Within r2SCAN, YHf₃N₃ (R3̄m, no. 166) is found to have a density of 11.26 g/cm³, an energy above competing phases of 27 meV/atom, a cohesive energy of 7.05 eV/atom and a states at Fermi level of 0.42 per eV per atom.
InAlSn (P2) was studied in r2SCAN, where its density equals 5.45 g/cm³, its cohesive energy equals 3.03 eV/atom and its states at Fermi level equals 0.33 per eV per atom.
In₂RuO₅ (C2/c, no. 15) was studied in r2SCAN, where its density equals 7.25 g/cm³, its energy above competing phases equals 115 meV/atom and its cohesive energy equals 4.65 eV/atom.
Within PBEsol, LiCa₄Ni₃N₄ (Pccm, no. 49) is found to have a density of 3.81 g/cm³, an energy above competing phases of 31 meV/atom and a states at Fermi level of 0.48 per eV per atom.